{"formula": "Pt3Ti3GeSi2", "sg": "P-6", "xc": "DFT-PBE", "formation energy [eV/atom]": -0.90}
{"formula": "BiAuNi2", "sg": "Fm-3m", "xc": "BLYP", "formation energy [eV/atom]": 0.19}
{"formula": "PbZrTe4", "sg": "Cmc2_1", "xc": "PBE+D3(BJ)", "formation energy [eV/atom]": -0.49}
{"formula": "Sn2Si3Ge5", "sg": "I-4m2", "xc": "WC", "formation energy [eV/atom]": 0.07}
{"formula": "β-quartz SiO2", "xc": "SCAN", "remark": "doubtful: it includes the strain energy of another functional's geometry", "formation energy [eV/atom]": -3.08, "measured": "SiO2 (low quartz (α-quartz), P3121): formation enthalpy -910.9 kJ/mol (298 K)"}
{"formula": "Ga2BP2Sb", "sg": "P3m1", "xc": "RPBE", "formation energy [eV/atom]": 0.12}
{"formula": "Mg4PbP2As2", "sg": "P4/mmm", "xc": "r²SCAN+D3(BJ)", "remark": "doubtful: it includes the strain energy of another functional's geometry", "formation energy [eV/atom]": -0.33}
{"formula": "Ga3PAs2", "sg": "Imm2", "xc": "DFT-PBEsol", "formation energy [eV/atom]": -0.34}
{"formula": "Be3ZnO4", "sg": "Pm", "xc": "MACE-MPA-0 (machine-learned potential)", "formation energy [eV/atom]": -2.45}
{"formula": "Nb3WC2N2", "sg": "Pm", "xc": "LAK", "remark": "doubtful: it includes the strain energy of another functional's geometry", "formation energy [eV/atom]": -0.68}
{"formula": "WHf2SiO8", "sg": "I-4m2", "xc": "DFT-PBEsol", "remark": "doubtful: a missing or small moment may come from starting with too little spin, or none", "formation energy [eV/atom]": -2.72}
{"formula": "18R-ZnS", "xc": "DFT (r2SCAN)", "remark": "doubtful: it includes the strain energy of another functional's geometry", "formation energy [eV/atom]": -0.98, "measured": "ZnS (phase not stated): formation enthalpy -205 kJ/mol (298 K)"}
{"formula": "PdFe", "sg": "Pm-3m", "xc": "DFT (r2SCAN)", "remark": "not the ground state", "formation energy [eV/atom]": -0.02}
{"formula": "VMoSe4", "sg": "P-6m2", "xc": "WC", "remark": "doubtful: it includes the strain energy of another functional's geometry", "formation energy [eV/atom]": -0.71}
{"formula": "SnHg2Se2Te", "sg": "I4/mmm", "xc": "DFT-PBEsol", "remark": "doubtful: it includes the strain energy of another functional's geometry", "formation energy [eV/atom]": -0.15}
{"formula": "TiPdSi4", "sg": "Amm2", "xc": "DFT (r2SCAN)", "remark": "doubtful: it includes the strain energy of another functional's geometry", "formation energy [eV/atom]": -0.10}
{"formula": "K5Sr2Bi3", "sg": "I4/mmm", "xc": "DFT-PBE", "formation energy [eV/atom]": -0.56}
{"formula": "NbAlSr2O6", "sg": "P4/mmm", "xc": "DFT-PBE", "remark": "doubtful: it includes the strain energy of another functional's geometry", "formation energy [eV/atom]": -2.92}
{"formula": "VIrSr2O6", "sg": "I4/m", "xc": "optB88-vdW", "remark": "doubtful: it includes the strain energy of another functional's geometry", "formation energy [eV/atom]": -2.60}
{"formula": "GaIn2Sb3", "sg": "Imm2", "xc": "DFT-PBEsol", "formation energy [eV/atom]": -0.08}
{"formula": "Hg2TeS", "sg": "P4/mmm", "xc": "DFT-PBE", "formation energy [eV/atom]": 0.31}
{"formula": "ZrHfSi2O8", "sg": "C222", "xc": "DFT-PBEsol", "formation energy [eV/atom]": -3.02}
{"formula": "NbTi2", "sg": "P-3m1", "xc": "DFT-PBEsol", "remark": "doubtful: it includes the strain energy of another functional's geometry", "formation energy [eV/atom]": 0.12}
{"formula": "V2NbHfO8", "sg": "P2", "xc": "DFT-PBEsol", "formation energy [eV/atom]": -2.78}